| Formula | Symmetry | Functional | E<sub>form</sub> [eV atom⁻¹] |
|---|---|---|---|
| ordered Hf<sub>0.75</sub>Zr<sub>0.25</sub>O<sub>2</sub> | P-42m | PBEsol | -3.51 |
| ordered Hf<sub>0.125</sub>Ti<sub>0.875</sub>N | C2/m | r2SCAN | -1.97 |